First-principles data

low-density amorphous InGaZnO4 (mass density 5.24 g/cm³) containing an O_i defect (site-averaged) was studied in HISS (remark: a learned potential made the glass; not checked against measurements; it may sooner change its charge at some sites; a lower hop is often missed; the sites that gave a value needn't be typical), where its lowest single-hop barrier (charge -2, the spare oxide ion moves on) equals 0.98 eV. Within DD-PBE0, interstitial O2 in amorphous In-Ga-O (In:Ga = 1:1) (void-adjacent site average) (remark: a learned potential made the glass; not checked against measurements; only 4 of 8 sites gave a value; it may sooner change its charge at most sites; a lower hop is often missed; one hop doesn't show how mobile it is; the sites that gave a value needn't be typical) is found to have a lowest single-jump migration energy E_m of O2 (charge 0) of 2.63 eV.